DFT results

a single Mo adatom on Ru(0001) with Al in a quarter of its top layer by GGA-PBEsol (remark: the added element's arrangement is assumed) => minimum adatom–Ru distance at the TS of the lowest-barrier hop 2.18 Å, height above the topmost atom of the clean surface at the saddle point of the lowest-barrier hop 1.51 Å, Bader charge at the saddle point of the lowest-barrier hop 0.04 e, unsigned Hirshfeld spin moment of the adatom in the transition state for the easiest hop 0.00 Bohr magnetons